DFT results

Q: What does r²SCAN give for the Ti-H pair (Ti on Cu's site and interstitial H) in Cu in Fm-3m (108-site supercell) (remark: not checked against measurements; only an order of magnitude, with no vibrational entropy)?
A: The log10 of the equilibrium association constant K = [XY]/([X][Y]) in dilute solution at 100 °C (pair and free-solute concentrations per host atom) is 2.4 and the log10 of the equilibrium association constant K = [XY]/([X][Y]) in dilute solution at 400 °C (pair and free-solute concentrations per host atom) is 1.9.